Calculations on thermal ALD of Mo on Mo(321) from Mo(C6H6)2, then O2, then H2 (doses: 10 Pa for 2 s then 100 Pa for 10 s then 100 Pa for 10 s, with 5 s purges) with a mean-field microkinetic model on rev-vdW-DF2 (worse than guessing on published processes) (remark: this model missed its lab check; every site acts as a step edge in the model; the precursor already loosens a ligand as it lands; the model has no sink for the precursor's carbon, so any that stays limits growth; no sign that the precursor is stable; saturation is unsure, as dense layers rebuild the surface; rests on which adsorbates are assumed to crowd each other; the precursor may go on decomposing, so the real window may end far lower; the film may be impure) yield an ALD window upper limit (scan range 50–400 °C) of 400 °C.
Calculations on the vapor-phase oxidative addition (OA) step PtCl2(CO)2 + CH3CH2I → Pt(C2H5)Cl2I(CO)2 with ωB97X-D3(BJ) yield a product C-I distance for the bond that was broken of 3.34 angstrom, a Mayer bond order (MBO) of the cleaved C–I bond in the product of 0.03, a distance between the newly bonded Pt and C atoms in the product of 2.08 angstrom, a Mayer bond order (MBO) of the newly formed Pt–C bond in the product of 0.82, a distance between the newly bonded Pt and I atoms in the product of 2.61 angstrom and a Mayer bond order (MBO) of the newly formed Pt–I bond in the product of 0.79.